AsO6PbSb in P312 by LDA => reciprocal of the direction-averaged inverse hole effective mass 0.626 m₀, Voigt–Reuss–Hill shear modulus 52.58 GPa, Young's modulus (Voigt–Reuss–Hill average) 137.0 GPa, frequency of the highest optical mode at Γ in the computed cell 675.7 cm-1, enthalpy of mixing ΔH_mix from the P-31m end members PbAs2O6 and PbSb2O6 14.45 meV/atom, VRH Poisson's ratio 0.303
TiS in P-6m2 by PBE => density of states within about 0.4 eV of the Fermi energy 0.348 states/eV per atom